[AFQMC] chalcopyrite GaCuTe₂, on the r2SCAN+rVV10 structure (remark: in a supercell of 8 atoms, carried to the infinite crystal by the RPA): volume per atom = 27.1 Å³/atom